PdRb2BrCl2I (Amm2) by LAK -> m_e* 0.63 mₑ
AlGa5PSb5 (P1), As substitutional on Sb (site 5 of 5), 1 in 10 by HISS -> computed largest gap near E_F 0.745 eV, computed electronic gap between occupied and empty levels 0.745 eV